r2SCAN+rVV10 predicts that one H2S molecule on free-standing 1L h-BN with a triangular nonavacancy of six B and three N, its 9 pore-edge atoms each bearing one H (at the saddle point for passage through the sheet) has an enlargement of the opening, measured as the mean in-plane movement of the guest's nearest neighbours away from it of 0.03 Å.